When TaO₂F in Imma is calculated with HSE12s, the calculated band-gap energy is 4.35 eV. Experimentally, TaO2F (Pm-3m) has an optical gap of 4.1 eV (powder, diffuse reflectance).
When BeMg₄S₅ in I4̄m2 is calculated with B1WC, the calculated band-gap energy is 4.46 eV.
We ran N12-SX on V₇Rh in Im3̄m and found that its calculated band-gap energy is 0.00 eV.
When Pt₄Ni₆LiAu in I4/mmm is calculated with PBEsol+DMFT, the calculated band-gap energy is 0.00 eV.
We ran WC on BeCd₃S₄ in P4̄3m and found that its calculated band-gap energy is 1.56 eV.
We ran PBEsol on ZrNiSi in P4/nmm and found that its calculated band-gap energy is 0.00 eV.
We ran HSE06 on LuMnNO in P4/mmm (remark: not the ground state; doubtful) and found that its calculated band-gap energy is 0.54 eV.
When ordered Sr₀.₅Ca₀.₅Cd in Amm2 (in the unit cell of SrCaAg₂) is calculated with r2SCAN, the calculated band-gap energy is 0.00 eV.
When Ag3CuAl4 in P4/mmm (on the lattice of Ru3CuAl4) is calculated with MS-B86bl, the calculated band-gap energy is 0.00 eV.
When NbPtSi in P6₃mc is calculated with r2SCAN+rVV10, the calculated band-gap energy is 0.00 eV.
We ran HSE06 on Be2Pb2PAs3 in C2 and found that its calculated band-gap energy is 0.49 eV.
We ran HSE06 on ordered MgTe₀.₂₅Se₀.₇₅ in P4̄3m and found that its calculated band-gap energy is 3.02 eV.
When ordered Mg₀.₇₅Hg₀.₂₅Te in Cmmm is calculated with r2SCAN (remark: doubtful), the calculated band-gap energy is 0.00 eV.
When Si₃Ge₂Sn in P3m1 is calculated with PBEsol, the calculated band-gap energy is 0.00 eV.
When GaBNP in Pmc2₁ (-2.4% [100] uniaxial strain) is calculated with HSEsol, the calculated band-gap energy is 1.16 eV.
We ran HSE06 on delta-WN in P-6m2 and found that its calculated band-gap energy is 0.00 eV.
We ran r2SCAN on Na₂TlPSe₄ in I4̄2m and found that its calculated band-gap energy is 2.16 eV.
When Nb₃W₂Al in P4/mmm (in the unit cell of V₃W₂Al) is calculated with HSE06, the calculated band-gap energy is 0.00 eV.
When C15 TiCo₂ in Fd3̄m (sheared by +3.6% between the [001] and [110] axes) is calculated with HSE06, the calculated band-gap energy is 0.00 eV.
When AgSe₂O₅ in C2/c is calculated with HISS, the calculated band-gap energy is 0.00 eV.
When SbNO in Cc (under biaxial strain of +0.5% in the (001) plane) is calculated with HSE06, the calculated band-gap energy is 2.74 eV.
When Pb3Ga2O6 in I4/mmm is calculated with LDA, the calculated band-gap energy is 1.47 eV.
We ran HSE06 on TiCuB in Cmcm (under biaxial strain of -2.25% in the (001) plane) and found that its calculated band-gap energy is 0.00 eV.
When Ga₂AlP₂As in Cm (+0.8% [100] uniaxial strain) is calculated with r2SCAN+rVV10, the calculated band-gap energy is 1.63 eV.
When In₂AlAs₃ in C222₁ is calculated with PBEsol, the calculated band-gap energy is 0.35 eV.
When IrPb in Cmcm is calculated with OFR2, the calculated band-gap energy is 0.00 eV.
We ran BEEF-vdW on LaScSb in P4/nmm and found that its calculated band-gap energy is 0.00 eV.
We ran HSE06 on GeSi5 in P3m1 (-2.25% biaxial strain in the (0001) plane) and found that its calculated band-gap energy is 0.89 eV.
When SrCaTi2N4 in P4mm is calculated with HSE06, the calculated band-gap energy is 1.90 eV.
We ran HISS+SOC on AgBiSnS₄ in Imma and found that its calculated band-gap energy is 1.05 eV.
We ran HSE06 on Mg2CdO3 in P-3m1 (+1.6% biaxial strain in the (10-10) plane) and found that its calculated band-gap energy is 3.26 eV.
When GeGa₂O₄ in Ama2 is calculated with HSE12, the calculated band-gap energy is 5.06 eV.